Simulation summary

amorphous multicomponent oxide with In, Ga and Zn cations in a mole ratio of 2:3:1, O atom (bonded to 1 In and 2 Ga; 3.53 Å from the defect) at interstitial H (charge -1; as H on metal; nearest metals In at 1.8 Å, In at 2.1 Å, Ga at 2.7 Å, Ga at 2.8 Å and In at 3.2 Å) by r2SCAN (remark: not checked against measurements; a learned potential made the glass; the structure isn't a minimum in HSE06; usually not the lowest form at this charge; includes a lasting rearrangement of the glass; without the cell's charged background, about 0.2 eV higher per unit of positive charge; with the core hole its sign may differ) -> initial-state O 1s binding-energy shift (relative to its element's mean in the defect-free film) 0.29 eV, initial-state O 1s binding-energy shift (relative to the same atom without the defect) 0.01 eV
amorphous multicomponent oxide with In, Ga and Zn cations in a mole ratio of 2:1:3, O atom (of a hydroxyl; neighbours In at 2.16 Å (which has 6 O), In at 2.22 Å (5 O), Zn at 2.28 Å (5 O); H at 0.964 Å; 0.96 Å from the defect) at interstitial H (charge +1; as a hydroxyl; nearest metals In at 2.7 Å, In at 2.8 Å, Zn at 2.8 Å, Zn at 2.8 Å and Ga at 3.1 Å) by r2SCAN (remark: not checked against measurements; a learned potential made the glass; includes a lasting rearrangement of the glass; without the cell's charged background, about 0.2 eV higher per unit of positive charge; with the core hole its sign may differ) -> initial-state O 1s binding-energy shift (relative to its element's mean in the defect-free film) 0.53 eV, initial-state O 1s binding-energy shift (relative to the same atom without the defect) 0.97 eV